First-principles data

| compound | space group | theory | remark | net magnetic moment [μB per atom] |
|---|---|---|---|---|
| SrHBr | P4/nmm | r2SCAN | - | 0.00 |
| Cl3 I1 La4 O4 | P4mm, tetragonal | r2SCAN+rVV10 | - | 0.00 |
| B1 C1 Mo2 | Cmcm, orthorhombic | r2SCAN | - | 0.00 |
| antiperovskite Lu3InN | - | PBE | - | 0.00 |
| ordered Ga0.25Al0.75As | P3m1, trigonal | HSE06+D3 | - | 0.00 |
| Ca1 Cl6 Sn2 | R-3m, rhombohedral | r2SCAN+rVV10 | - | 0.00 |
| K1 Nd1 O6 Ti2 | P2/m, monoclinic | r2SCAN | 4f moments left out | 0.00 |
| Cl16 Dy3 Na7 | P-1, triclinic | r2SCAN+rVV10 | 4f moments left out | 0.00 |